{"formula": "GaSe", "sg": "P-1", "xc": "r2SCAN+rVV10", "calculated band gap E_g [eV]": 0.82, "expt.": "GaSe (β): band gap = 2.1 eV (single crystal)"}
{"formula": "KO3Br", "case": "(11-20) film, about 12 Å thick", "xc": "PBEsol+D3", "calculated band gap E_g [eV]": 3.88}